Calculated properties

Crystal & Case & Theory & Remark & Result \\
\hline
polar o-phase (Pca21) Hf0.5Zr0.5O2 (001) film with 3 layers of metal ions and vacuum on both sides & [001] polar axis, Hf and Zr on alternating atomic planes, coverage per 26 Å² of 1 OH⁻ (positive face) and 1 H⁺ (negative face) & r2SCAN+rVV10 & not checked against measurements; sensitive to the arrangement of H & difference in vacuum energy level, positively poled face minus negatively poled face -0.29 eV; IP − IP_bare (each from the bulk valence band edge and averaged over both faces) -0.41 eV \\
the reaction OH* → H* + O* on Ir(111) & - & harmonic transition-state theory on optB88-vdW//rev-vdW-DF2 & the same calculation in rev-vdW-DF2 missed its lab check on barriers & log10 k_fwd (s⁻¹) at 200 °C 4.4; log10 k_fwd (s⁻¹) at 300 °C 5.9; log10 k_fwd (s⁻¹) at 400 °C 7.0; log₁₀(k_−1/s⁻¹), reverse step, per site with θ = 1 for each reacting adsorbate, T = 300 °C 2.9 \\